First-principles data

We ran r²SCAN+rVV10 on Ti3InS6 [P-3m1] and found that its electronic density of states near the Fermi level (within about 0.4 eV) is 0.371 states/eV per atom. When La2Ir4GeAs3 [P-4m2] is calculated with HISS, the electronic density of states near the Fermi level (within about 0.4 eV) is 0.317 states/eV per atom. We ran PBEsol on a neutral nickel vacancy defect (v_Ni) in Ir3Ni [Pmmm] (32-atom simulation cell) and found that its electronic density of states near the Fermi level (within about 0.4 eV) is 1.127 states/eV per atom. We ran SG4 on a neutral germanium vacancy defect (v_Ge) (5-fold site) in LaAu2Ge2 [P4/nmm] (30-atom simulation cell) and found that its electronic density of states near the Fermi level (within about 0.4 eV) is 0.425 states/eV per atom. We ran r2SCAN on silicon replacing arsenic (Si_As) (site 1 of 2) in In8N3As5 [I-4m2] (site fraction 1/10) and found that its electronic density of states near the Fermi level (within about 0.4 eV) is 0.199 states/eV per atom. When Br substituting for Te in Ca3NTe [R-3m] (1 in 7) is calculated with vdW-DF-C09, the electronic density of states near the Fermi level (within about 0.4 eV) is 0.433 states/eV per atom. When GaAl2N2As [P3m1] is calculated with optB86b-vdW, the electronic density of states near the Fermi level (within about 0.4 eV) is 0.131 states/eV per atom. We ran PBEsol on hafnium replacing scandium (Hf_Sc) in La3Sc2Ge3 [P6_3/mcm] (site fraction 1/8) and found that its electronic density of states near the Fermi level (within about 0.4 eV) is 1.070 states/eV per atom. When zinc replacing gallium (Zn_Ga) (5-fold site) in Sr2Pd4AuGa3 [P-4m2] (6.67% Zn doping) is calculated with HSEsol, the electronic density of states near the Fermi level (within about 0.4 eV) is 0.364 states/eV per atom. We ran r2SCAN on a neutral nickel vacancy defect (v_Ni) (site 4 of 4) in TiNi9Sb2 [P4/mmm] (48-atom simulation cell) and found that its electronic density of states near the Fermi level (within about 0.4 eV) is 0.638 states/eV per atom. We ran r²SCAN+SOC on niobium replacing tantalum (Nb_Ta) (15-fold site) in μ-Ta7Ni6 (site fraction 1/28) and found that its electronic density of states near the Fermi level (within about 0.4 eV) is 0.893 states/eV per atom. We ran HSE06 on BaIrNiCu [R3m] and found that its electronic density of states near the Fermi level (within about 0.4 eV) is 0.294 states/eV per atom.